{"compound": "(11-20) Ni1 Pd1 Si1 surface", "space_group": "P3m1", "system": "5.9-Å-thick slab", "method": "DFT (PBEsol)", "mean distance to the closest neighbouring atom [Å]": 2.340, "distance between the top and bottom atomic planes of the slab [Å]": 4.447, "shortest interatomic distance [Å]": 2.266}